Calculated properties

[r2SCAN] hcp Ru symmetric tilt grain boundary with boundary plane (10-13) and tilt axis [1-210], T = 0 K, tension along the boundary normal with fixed in-plane cell, bicrystal of 44 sites, 2.7 Å wide at its narrowest, 13 Å boundary separation (remark: not checked against measurements; too small to tell from the scatter between runs): relative change in ideal tensile strength versus bulk loaded along the same direction in the primitive cell = -8.2 %